Computed values

CrV₂WN₄ in No. 187 by HSE12 → density of states within about 0.4 eV of the Fermi level 0.350 states/eV per atom
Sc₄Pt₂NiZn in No. 166, Zr_Sc center (14-fold site), 1 out of 16 by HISS → density of states within about 0.4 eV of the Fermi level 0.460 states/eV per atom
Hf₂Al in No. 140, (100) slab, 16.9 Å slab by DFT-r2SCAN → surface energy 2.19 J/m2
orthorhombic silicon diphosphide in No. 62 by HISS → mean electron effective mass 0.51 m_e
Al₅Sb₃Te₃ in No. 25 by DFT-PBEsol → calculated widest gap near the Fermi level 0.755 eV, calculated gap between filled and empty levels 0.755 eV
Ca₃NiMnO₆ in No. 167 by r2SCAN0 (remark: not the ground state) → calculated band gap 5.09 eV
MgZr₃Pt₂PdAl₂ in No. 38, (110) slab, 3.5 Å slab by r2SCAN+SOC → electron affinity 3.67 eV
AgAl₃P₂Te₂ in No. 115 by DFT-HSE06 → volume 25.2 Å³/atom
Sc2Rh4ZnSn in R-3m, (10-10) surface, 5.1 Å film by optPBE-vdW → work function 4.09 eV
W₂NiP₃ in No. 12, (100) slab, 18.2 Å slab by r2SCAN+SOC → density of states within about 0.2 eV of the Fermi level 0.474 states/eV per atom
SrIn5 in P6/mmm, neutral Sr vacancy, 36-atom cell, Sr-rich by r2SCAN+rVV10 (remark: doubtful) → formation energy 2.31 eV
PtSnSe in Pca21, (100) surface, 12.5 Å film by DFT-r2SCAN → electron affinity 4.71 eV
MgCu₂SiS₂TeSe in No. 8 by DFT-HSE06 → elastic Debye temperature 294.4 K
InGa₄NAs₄ in No. 160, (112̄0) slab, 3.9 Å slab by DFT-r2SCAN → electron affinity 3.42 eV
monoclinic aluminium niobate, Cd_Nb center, 16.7% Cd substitution by DFT-PBEsol → net spin moment of the cell 1 μB, largest spin moment on one atom 0.915 μB
Ag₄Cu in No. 15 by DFT-r2SCAN → lattice constant a 4.932 Å, lattice constant b 14.16 Å, lattice constant c 4.919 Å, density 10.15 g/cm³, mean distance to the nearest neighbour 2.746 Å, β of the conventional cell 109.5 °